DFT results

Within r2SCAN+rVV10 with HSE06 band edges, Ia-3 La2O3(110) on F-43m SiGe(110) is found to have a valence offset (film less substrate) of -3.53 eV and a conduction offset (film less substrate) of 0.374 eV.
the MgF2(100)/NaBr(100) heterointerface was studied in r2SCAN+rVV10 with HSE06 band edges, where its valence offset (film less substrate) equals -4.78 eV and its conduction offset (film less substrate) equals -0.481 eV.
the rhombohedral LaAlO3(10-14)/MgAs4(103) heterointerface was studied in r2SCAN+rVV10 with HSE06 band edges, where its valence offset (film less substrate) equals -3.09 eV and its conduction offset (film less substrate) equals 0.750 eV.
Within r2SCAN+rVV10 with HSE06 band edges, the rhombohedral Ga2O3(0001)/Na2Te(111) heterointerface is found to have a valence offset (film less substrate) of -1.25 eV and a conduction offset (film less substrate) of 0.660 eV.
the KF(100)/Rb2PtS2(001) heterointerface was studied in r2SCAN+rVV10 with HSE06 band edges, where its valence offset (film less substrate) equals -3.83 eV and its conduction offset (film less substrate) equals 2.16 eV.
Within r2SCAN+rVV10 with HSE06 band edges, P4/nmm TmOI(001) on P63/mmc WSe2(0001) (remark: 4f levels left out) is found to have a valence offset (film less substrate) of -1.64 eV and a conduction offset (film less substrate) of 0.958 eV.
the InGaO3(0001)/K2PdCl6(111) heterointerface was studied in r2SCAN+rVV10 with HSE06 band edges, where its valence offset (film less substrate) equals 0.543 eV and its conduction offset (film less substrate) equals 1.70 eV.
Within r2SCAN+rVV10 with HSE06 band edges, the SrTe(100)/BaSe(100) heterointerface is found to have a valence offset (film less substrate) of 0.838 eV and a conduction offset (film less substrate) of 0.368 eV.
Within r2SCAN+rVV10 with HSE06 band edges, the NaBr(100)/InBr(010) heterointerface is found to have a valence offset (film less substrate) of -2.60 eV and a conduction offset (film less substrate) of 1.43 eV.
the Bi2Te2Se(0001)/Bi2Te2S(0001) heterointerface was studied in r2SCAN+rVV10 with HSE06 band edges, where its valence offset (film less substrate) equals -0.0283 eV and its conduction offset (film less substrate) equals 0.0344 eV.
the CaF2(111)/RbBr(100) heterointerface was studied in r2SCAN+rVV10 with HSE06 band edges, where its valence offset (film less substrate) equals -2.67 eV and its conduction offset (film less substrate) equals 1.46 eV.
Within r2SCAN+rVV10 with HSE06 band edges, the RbN3(112)/KN3(112) heterointerface is found to have a valence offset (film less substrate) of -0.0677 eV and a conduction offset (film less substrate) of -0.0289 eV.
the cubic HfO2(111)/Ba2BiSbO6(0001) heterointerface was studied in r2SCAN+rVV10 with HSE06 band edges, where its valence offset (film less substrate) equals -3.91 eV and its conduction offset (film less substrate) equals -1.18 eV.
R-3m Ba3As2O8(01-12) on Pnma CsPbBr3(010) was studied in r2SCAN+rVV10 with HSE06 band edges, where its valence offset (film less substrate) equals -2.94 eV and its conduction offset (film less substrate) equals 1.67 eV.
the YOF(01-12)/Si(111) heterointerface, lattice match 2 was studied in r2SCAN+rVV10 with HSE06 band edges, where its valence offset (film less substrate) equals -3.42 eV and its conduction offset (film less substrate) equals 2.12 eV.
the KMgF3(100)/Cu3TaSe4(100) heterointerface was studied in r2SCAN+rVV10 with HSE06 band edges, where its valence offset (film less substrate) equals -4.00 eV and its conduction offset (film less substrate) equals 3.40 eV.